At the r²SCAN+D3(BJ)-ATM level, a (110)-oriented surface of beryllium cadmium selenide BeCdSe2 (Pmc21, orthorhombic) (film thickness 13.5 Å) shows an ionisation energy of 5.96 eV.
At the r²SCAN+rVV10 level, a (001)-oriented surface of zinc vanadium oxide ZnVO3 (P-1, triclinic) (film thickness 5.0 Å) shows an ionisation energy of 5.19 eV.
According to DFT-r2SCAN, the (100) surface of Be2SnGeP4 (I-4) (13.2 Å film) (remark: doubtful: the cells may differ in a second way, such as a distortion that only some of them made, so their differences needn't come from the stated change) has an ionisation energy of 5.22 eV.
At the DFT-r2SCAN level, the (110) surface of ZnCN2 (I-42d) (12.4 Å film) shows an ionisation energy of 6.31 eV.
At the DFT-r2SCAN level, a (110)-oriented surface of lanthanum yttrium copper oxide La2YCu3O6 (C2/m, monoclinic) (film thickness 3.6 Å) shows an ionisation energy of 4.13 eV.
At the DFT-r2SCAN level, the (100) surface of Eu2CN2Cl2 (C2/m) (14.2 Å film) shows an ionisation energy of 1.66 eV.
At the HISS level, a (110) slab of Ga2PAs (roughly 10 angstroms thick) shows an ionisation energy of 5.39 eV.
At the optB88-vdW level, SrAg2GeS4 (001) (I222, orthorhombic) (film thickness 11.4 Å) shows an ionisation energy of 5.28 eV.